compound; symmetry; functional; remark; formation energy from the elements [eV atom⁻¹]
Sn2ScKO6; P4/mmm; LDA; doubtful: it includes the strain energy of another functional's geometry; -2.16